* HfO2 (P42/nmc): DFT-PBEsol ε_s 61.4; vs expt.: HfO2 (phase not stated): static permittivity = 25 (gate dielectric)
* pyrochlore In2Si2O7, at 6 GPa: DFT-PBEsol ε_s 16.5
* NbKS3 (#160): DFT-PBE ε_s 27.1
* AlH3 (#167), -2.25% biaxial strain parallel to (10-10), zero out-of-plane strain: DFT-PBEsol ε_s 12.7
* AgHF2 (R-3m), on the lattice of NaHF2: DFT-r2SCAN ε_s 5.1
* NbAlO4 (#13): DFT-PBEsol ε_s 22.6; vs expt.: NbAlO4 (C2/m): static permittivity = 12 (ceramic, microwave frequency)
* Al2PAs (#156): DFT-PBEsol ε_s 11.1
* 4H-SiC, at 6 GPa: DFT-PBEsol ε_s 10.4; vs expt.: SiC (4H, P63mc) at ambient pressure: static permittivity = 10
* AlInPAs (#25), uniaxial strain ∥ [001]: +1%: DFT-PBEsol (remark: doubtful) ε_s 13.2
* ZnTlY3P4 (#215), +1.6% biaxial strain parallel to (001), zero out-of-plane strain: DFT-PBE ε_s 12.4
* sulvanite-type TaCu3Se4 (#215), uniaxial strain ∥ [111]: +1.6%: DFT-r2SCAN ε_s 6.8
* wurtzite GaP: DFT-PBEsol (remark: doubtful) ε_s 12.3; vs expt.: GaP (zincblende, F-43m): static permittivity = 11.1 (300 K)